First-principles data

a-InGaZnO$_{4}$ (cooling rate 270 K/ps), H atom (neighbours Zn at 1.62 Å (which has 3 O), In at 1.77 Å (5 O); nearest O at 2.37 and 2.52 Å) at interstitial H (charge -1; as H on metal; nearest metals Zn at 1.6 Å, In at 1.8 Å, Ga at 2.5 Å, Zn at 3.0 Å and In at 3.2 Å) by LAK on r2SCAN geometries (remark: such values missed their lab check, which had only other elements; a learned potential made the glass; usually not the lowest form at this charge) -> electric quadrupole coupling constant C_Q of the ²H nucleus 0.096 MHz, quadrupole asymmetry parameter η 0.17